First-principles data

SrAg₂Se₂ (space group I4/mmm) by PBEsol -> average volume per atom 23 Å3/atom